## gas-phase dissociative ionization e⁻ + In(MeCp)Me2 → In(MeCp)Me + CH3⁺ + 2 e⁻
PBE0-D3(BJ)//ωB97X-D3(BJ) results
remark: not checked against measurements
thermochemical threshold energy at 0 K: 12.42 eV

## electron-attachment-induced CH₃ loss from gas-phase C₂H₅I giving CH₂I⁻, parent molecule: iodoethane
B2GP-PLYP-D3(BJ)//ωB97X-D3(BJ) results
remark: not checked against measurements
thermochemical threshold energy at 0 K: 2.71 eV

## WCl₃⁺ + H + 2e⁻ channel in electron ionization of gaseous WHCl₃
ωB97M-V//ωB97X-D3(BJ) results
remark: not checked against measurements; a ground state's spin is unsure
thermochemical threshold energy at 0 K: 11.13 eV

## gas-phase ion-pair formation e⁻ + SiMeI3 → SiMeI2⁺ + I⁻ + e⁻
ωB97M-V//ωB97X-D3(BJ) results
remark: not checked against measurements
thermochemical threshold energy at 0 K: 7.02 eV

## gas-phase dissociative electron attachment e⁻ + GeMe(NH2)2 → GeMe(NH2)⁻ + NH2
ωB97M-V//ωB97X-D3(BJ) results
remark: not checked against measurements
thermochemical threshold energy at 0 K: 1.92 eV

## gas-phase ion-pair formation e⁻ + InMe2(OAc) → InMe(OAc)⁺ + CH3⁻ + e⁻
r²SCAN-D4//ωB97X-D3(BJ) results
remark: not checked against measurements
thermochemical threshold energy at 0 K: 9.19 eV

## gas-phase ion-pair formation e⁻ + SiMe3F → SiMe3⁺ + F⁻ + e⁻
r²SCAN-D4//ωB97X-D3(BJ) results
remark: not checked against measurements
thermochemical threshold energy at 0 K: 9.72 eV

## TiCl₃ + Cl⁻ channel of DEA to gaseous TiCl₄
r²SCAN-D4//ωB97X-D3(BJ) results
remark: not checked against measurements
thermochemical threshold energy at 0 K: 0.58 eV

## the gas-phase dissociative electron attachment e⁻ + RhCp(NMe3) → RhCp⁻ + NMe3
PBE0-D3(BJ)//ωB97X-D3(BJ) results
remark: not checked against measurements
thermochemical threshold energy at 0 K: 0.49 eV

## electron-attachment-induced CO loss from gas-phase Rh(CO)(PH₃) giving Rh(PH₃)⁻
CCSD(T)//ωB97X-D3(BJ) results
remark: not checked against measurements; a ground state's spin is unsure
thermochemical threshold energy at 0 K: 1.35 eV

## the gas-phase dissociative electron attachment e⁻ + SnMeBr → SnMe⁻ + Br
CCSD(T)//ωB97X-D3(BJ) results
remark: not checked against measurements
thermochemical threshold energy at 0 K: 2.48 eV

## gas-phase negative ion formation via e⁻ + HfOBr₂ → HfBr₂⁻ + O
CCSD(T)//ωB97X-D3(BJ) results
remark: not checked against measurements
thermochemical threshold energy at 0 K: 5.89 eV

## gas-phase dissociative ionization e⁻ + TaMeCl2 → TaMeCl⁺ + Cl + 2 e⁻
r²SCAN-D4//ωB97X-D3(BJ) results
remark: not checked against measurements; a ground state's spin is unsure
thermochemical threshold energy at 0 K: 12.10 eV

## the gas-phase dissociative electron attachment e⁻ + HfCpMe2 → HfCpMe⁻ + CH3
ωB97M-V//ωB97X-D3(BJ) results
remark: not checked against measurements
thermochemical threshold energy at 0 K: 2.75 eV

## the gas-phase dissociative electron attachment e⁻ + SbO(OH)2 → SbO(OH)⁻ + OH
r²SCAN-D4//ωB97X-D3(BJ) results
remark: not checked against measurements
thermochemical threshold energy at 0 K: 0.54 eV

## the gas-phase dissociative electron attachment e⁻ + Ru(chd)(CO) → Ru(chd)⁻ + CO, chd: 1,3-cyclohexadiene
B2GP-PLYP-D3(BJ)//ωB97X-D3(BJ) results
remark: not checked against measurements
thermochemical threshold energy at 0 K: 2.14 eV

## the gas-phase ion-pair formation e⁻ + RuI(CO)2 → RuI(CO)⁻ + CO⁺ + e⁻
CCSD(T)//ωB97X-D3(BJ) results
remark: not checked against measurements
thermochemical threshold energy at 0 K: 13.42 eV

## the gas-phase ion-pair formation e⁻ + WH2Cl2 → WH2Cl⁺ + Cl⁻ + e⁻
r²SCAN-D4//ωB97X-D3(BJ) results
remark: not checked against measurements
thermochemical threshold energy at 0 K: 9.41 eV

## gas-phase dissociative electron attachment e⁻ + RhCp(CNMe) → Rh(CNMe)⁻ + Cp, CNMe: methyl isocyanide
B2GP-PLYP-D3(BJ)//ωB97X-D3(BJ) results
remark: not checked against measurements; a ground state's spin is unsure
thermochemical threshold energy at 0 K: 1.77 eV

## electron-impact ion-pair formation from gas-phase IrCl₃(NH₂) giving IrCl₂(NH₂)⁺ and Cl⁻
r²SCAN-D4//ωB97X-D3(BJ) results
remark: not checked against measurements
thermochemical threshold energy at 0 K: 7.39 eV

## SeOCl + Cl⁻ channel of DEA to gaseous SeOCl₂
r²SCAN-D4//ωB97X-D3(BJ) results
remark: not checked against measurements
thermochemical threshold energy at 0 K: -1.30 eV

## gas-phase dissociative ionization e⁻ + SiCl2(NEt2) → SiCl2⁺ + NEt2 + 2 e⁻
PBE0-D3(BJ)//ωB97X-D3(BJ) results
remark: not checked against measurements
thermochemical threshold energy at 0 K: 11.76 eV

## gas-phase dissociative electron attachment e⁻ + TMDSO → CH3SiHOSiH(CH3)2 + CH3⁻, parent molecule: 1,1,3,3-tetramethyldisiloxane
ωB97M-V//ωB97X-D3(BJ) results
remark: not checked against measurements
thermochemical threshold energy at 0 K: 3.99 eV

## gas-phase dissociative electron attachment e⁻ + SiMe(NHMe) → Si(NHMe)⁻ + CH3
B2GP-PLYP-D3(BJ)//ωB97X-D3(BJ) results
remark: not checked against measurements; a ground state's spin is unsure
thermochemical threshold energy at 0 K: 3.05 eV

## e + B(SH) → B+ + SH- + e (ion-pair production, gas phase)
B2GP-PLYP-D3(BJ)//ωB97X-D3(BJ) results
remark: not checked against measurements
thermochemical threshold energy at 0 K: 10.28 eV

## gas-phase negative ion formation via e⁻ + CrO₂Br₂ → CrOBr₂⁻ + O
r²SCAN-D4//ωB97X-D3(BJ) results
remark: not checked against measurements; the double hybrid and the other functionals disagree
thermochemical threshold energy at 0 K: 2.04 eV

## gas-phase dissociative ionization e⁻ + Se(NMe2) → Se + NMe2⁺ + 2 e⁻
r²SCAN-D4//ωB97X-D3(BJ) results
remark: not checked against measurements; a ground state's spin is unsure; the ion is taken intact, though it has a lower isomer
thermochemical threshold energy at 0 K: 11.07 eV

## gas-phase EI fragmentation pathway CHFI + e⁻ → CFI + H⁺ + 2e⁻
r²SCAN-D4//ωB97X-D3(BJ) results
remark: not checked against measurements
thermochemical threshold energy at 0 K: 17.06 eV

## IrF₃⁺ + O + 2e⁻ channel in electron ionization of gaseous IrOF₃
PBE0-D3(BJ)//ωB97X-D3(BJ) results
remark: not checked against measurements; includes a large, rough spin-orbit shift; a ground state's spin is unsure
thermochemical threshold energy at 0 K: 14.60 eV

## gas-phase dissociative electron attachment e⁻ + MeOCH2CH2OMe → CH3OCHCH2OCH3⁻ (as loosely held pieces) + H, parent molecule: 1,2-dimethoxyethane
r²SCAN-D4//ωB97X-D3(BJ) results
remark: not checked against measurements
thermochemical threshold energy at 0 K: 2.55 eV

## CF₂⁺ + Br + 2e⁻ channel in electron ionization of gaseous CF₂Br
CCSD(T)//ωB97X-D3(BJ) results
remark: not checked against measurements
thermochemical threshold energy at 0 K: 12.71 eV

## electron-induced ion-pair dissociation of gaseous Ru(C₂H₄)(CO) into CO⁺ and Ru(C₂H₄)⁻
PBE0-D3(BJ)//ωB97X-D3(BJ) results
remark: not checked against measurements; a ground state's spin is unsure
thermochemical threshold energy at 0 K: 15.58 eV